DFT results

With DFT-r2SCAN, we obtain for TiAg₂I₆O₁₈ [R-3] an Ag RMS displacement per axis at 298 K of 0.187 angstrom, a Ti RMS displacement per axis at 298 K of 0.108 angstrom, an I RMS displacement per axis at 298 K of 0.102 angstrom and an O RMS displacement per axis at 298 K of 0.127 angstrom.

Calculations on TaN [I4₁md] with DFT-r2SCAN yield a Ta RMS displacement per axis at 298 K of 0.037 angstrom and a N RMS displacement per axis at 298 K of 0.054 angstrom.

With DFT-r2SCAN, we obtain for InLa₅S₈ [I-4] a La RMS displacement per axis at 298 K of 0.093 angstrom, an In RMS displacement per axis at 298 K of 0.134 angstrom and a S RMS displacement per axis at 298 K of 0.100 angstrom.

Calculations on HoLiO₂ [P2₁/c] with DFT-r2SCAN yield a Li RMS displacement per axis at 298 K of 0.131 angstrom, a Ho RMS displacement per axis at 298 K of 0.065 angstrom and an O RMS displacement per axis at 298 K of 0.081 angstrom.

With DFT-r2SCAN, we obtain for Cr₄MgSe₈ [F-43m] a Mg RMS displacement per axis at 298 K of 0.110 angstrom, a Cr RMS displacement per axis at 298 K of 0.105 angstrom and a Se RMS displacement per axis at 298 K of 0.103 angstrom.

With DFT-r2SCAN, we obtain for orthorhombic TaNaO₃ [Pnma] a Na RMS displacement per axis at 298 K of 0.117 angstrom, a Ta RMS displacement per axis at 298 K of 0.061 angstrom and an O RMS displacement per axis at 298 K of 0.085 angstrom.

With DFT-r2SCAN, we obtain for Sr4HfZr3O12 [P-1] a Sr RMS displacement per axis at 298 K of 0.086 angstrom, a Hf RMS displacement per axis at 298 K of 0.056 angstrom, a Zr RMS displacement per axis at 298 K of 0.057 angstrom and an O RMS displacement per axis at 298 K of 0.089 angstrom.

Calculations on DyNbO4 [C2/c] with DFT-r2SCAN yield a Dy RMS displacement per axis at 298 K of 0.064 angstrom, a Nb RMS displacement per axis at 298 K of 0.062 angstrom and an O RMS displacement per axis at 298 K of 0.082 angstrom.

Calculations on PbS₂ [I4/mcm] with DFT-r2SCAN yield a Pb RMS displacement per axis at 298 K of 0.155 angstrom and a S RMS displacement per axis at 298 K of 0.118 angstrom.

With DFT-r2SCAN, we obtain for delafossite AlCuO₂ [R-3m] a Cu RMS displacement per axis at 298 K of 0.086 angstrom, an Al RMS displacement per axis at 298 K of 0.058 angstrom and an O RMS displacement per axis at 298 K of 0.062 angstrom.

Calculations on Ac₂CeRb₃S₆ [C2/m] with r²SCAN+rVV10 yield a Rb RMS displacement per axis at 298 K of 0.133 angstrom, a Ce RMS displacement per axis at 298 K of 0.093 angstrom, an Ac RMS displacement per axis at 298 K of 0.094 angstrom and a S RMS displacement per axis at 298 K of 0.105 angstrom.

With DFT-r2SCAN, we obtain for Al₂Ca₃Si₂ [Immm] a Ca RMS displacement per axis at 298 K of 0.102 angstrom, an Al RMS displacement per axis at 298 K of 0.097 angstrom and a Si RMS displacement per axis at 298 K of 0.095 angstrom.

With DFT-r2SCAN, we obtain for Rb2Ni3S4 [Fmmm] a Rb RMS displacement per axis at 298 K of 0.148 angstrom, a Ni RMS displacement per axis at 298 K of 0.112 angstrom and a S RMS displacement per axis at 298 K of 0.119 angstrom.

Calculations on FeSbTe [P2₁/c] with DFT-r2SCAN yield a Fe RMS displacement per axis at 298 K of 0.068 angstrom, a Sb RMS displacement per axis at 298 K of 0.073 angstrom and a Te RMS displacement per axis at 298 K of 0.070 angstrom.

With DFT-r2SCAN, we obtain for marcasite-type FeSe₂ a Fe RMS displacement per axis at 298 K of 0.056 angstrom and a Se RMS displacement per axis at 298 K of 0.059 angstrom.

With DFT-r2SCAN, we obtain for Ti₄GeSi₇ [P-1] a Ti RMS displacement per axis at 298 K of 0.058 angstrom, a Ge RMS displacement per axis at 298 K of 0.067 angstrom and a Si RMS displacement per axis at 298 K of 0.069 angstrom.

Calculations on Al₂SbAs [P-4m2] with r²SCAN+rVV10 yield an Al RMS displacement per axis at 298 K of 0.098 angstrom, a Sb RMS displacement per axis at 298 K of 0.093 angstrom and an As RMS displacement per axis at 298 K of 0.091 angstrom.

Calculations on Ba2ZnAs2 [Cmc21] with r²SCAN+rVV10 yield a Ba RMS displacement per axis at 298 K of 0.115 angstrom, a Zn RMS displacement per axis at 298 K of 0.120 angstrom and an As RMS displacement per axis at 298 K of 0.108 angstrom.

With DFT-r2SCAN, we obtain for Y₂Si₄CN₆ [P2₁/c] an Y RMS displacement per axis at 298 K of 0.073 angstrom, a Si RMS displacement per axis at 298 K of 0.055 angstrom, a C RMS displacement per axis at 298 K of 0.057 angstrom and a N RMS displacement per axis at 298 K of 0.075 angstrom.

With DFT-r2SCAN, we obtain for Li₂Rb₂GeO₄ [P-1] a Rb RMS displacement per axis at 298 K of 0.136 angstrom, a Li RMS displacement per axis at 298 K of 0.113 angstrom, a Ge RMS displacement per axis at 298 K of 0.087 angstrom and an O RMS displacement per axis at 298 K of 0.113 angstrom.

With r²SCAN+rVV10, we obtain for TlBa3US6 [R-3c] a Tl RMS displacement per axis at 298 K of 0.151 angstrom, a Ba RMS displacement per axis at 298 K of 0.108 angstrom, a U RMS displacement per axis at 298 K of 0.083 angstrom and a S RMS displacement per axis at 298 K of 0.111 angstrom.

With r²SCAN+U, we obtain for perovskite CrCaO₃ a Ca RMS displacement per axis at 298 K of 0.078 angstrom, a Cr RMS displacement per axis at 298 K of 0.057 angstrom and an O RMS displacement per axis at 298 K of 0.074 angstrom.

Calculations on Bi₂Ni₄ZrHf₂Sb₂ [I-42m] with DFT-r2SCAN yield a Hf RMS displacement per axis at 298 K of 0.064 angstrom, a Zr RMS displacement per axis at 298 K of 0.066 angstrom, a Ni RMS displacement per axis at 298 K of 0.072 angstrom, a Bi RMS displacement per axis at 298 K of 0.074 angstrom and a Sb RMS displacement per axis at 298 K of 0.068 angstrom.

With DFT-r2SCAN, we obtain for Ag₂La₂O₂SeS [P4mm] an Ag RMS displacement per axis at 298 K of 0.151 angstrom, a La RMS displacement per axis at 298 K of 0.078 angstrom, an O RMS displacement per axis at 298 K of 0.086 angstrom, a Se RMS displacement per axis at 298 K of 0.098 angstrom and a S RMS displacement per axis at 298 K of 0.102 angstrom.